Computed values

We ran DFT-PBEsol on the perovskite phase of KNbO₃ ((001)-oriented film under 0% biaxial strain, space group R3m, pseudocubic setting with a ≤ b) (remark: the same calculation in r2SCAN+rVV10 missed its lab check; the cell is polar, so this may be a frozen ferroelectric's response; r2SCAN+rVV10 missed a lab check of how strain shifts anatase's soft mode) and found that its relative contribution of the soft mode to the lattice dielectric constant along a is 0.72 and its soft-mode fraction of the ionic dielectric constant along b is 0.72.
When the Ba₂ZrO₄ member of the Ruddlesden-Popper homologous series ((001) film, 0% epitaxial strain, P42/ncm phase, ideal RP cell axes, a ≤ b) is calculated with DFT-PBEsol (remark: the same calculation in r2SCAN+rVV10 missed its lab check; functionals give different space groups; r2SCAN+rVV10 missed a lab check of how strain shifts anatase's soft mode), the relative contribution of the soft mode to the lattice dielectric constant along a is 0.66 and the soft-mode fraction of the ionic dielectric constant along b is 0.66.
When the perovskite phase of PbHfO₃ (space group R3c, zero stress, pseudocubic axes with a ≤ b ≤ c) is calculated with r2SCAN+rVV10 (remark: this method missed its lab check; the cell is polar, so this may be a frozen ferroelectric's response), the relative contribution of the soft mode to the lattice dielectric constant along a is 0.42 and the soft-mode fraction of the ionic dielectric constant along b is 0.42.